First-principles data

crystal & symmetry & lab value & method & density of states N(E) averaged over approximately E$_{F}$ ± 0.2 eV [states/eV per atom] & polycrystalline shear modulus in the Voigt-Reuss-Hill approximation [GPa] & aggregate Young's modulus Y (VRH) [GPa] & elastic tensor component C$_{11}$ [GPa] & elastic tensor component C$_{12}$ [GPa] & elastic tensor component C$_{44}$ [GPa] \\
\hline
rock-salt CTi & No. 225 & shear modulus = 182 GPa (cubic, 293 K, polycrystal average from single-crystal data), Young's modulus = 430 GPa (rocksalt), C11 = 500 GPa (NaCl structure), C12 = 113 GPa (cubic, single crystal, 298 K), C44 = 178 GPa (single crystal, 298 K) & optB88-vdW & 0.148 & 179.9 & 436.7 & 517.6 & 122.5 & 169.0 \\